When tetragonal Ni6GeSi (P4/mmm) (-3% isotropic strain within the (001) plane) is calculated with optB88-vdW (remark: doubtful), the density of states within about 0.2 eV of the Fermi level is 0.440 states/eV per atom.